Simulation summary

Within PBEsol, C atoms randomly occupying interstitial sites in cubic AlNi (space group Pm-3m, No. 221) (defect-to-lattice-site ratio 2.8:100, DFT site search used to set the initial position) (remark: the interstitials may not be on their most stable site; many interstitials left their starting site) is found to have a ΔE per interstitial, started instead from the MLIP-selected site of 0.00 eV.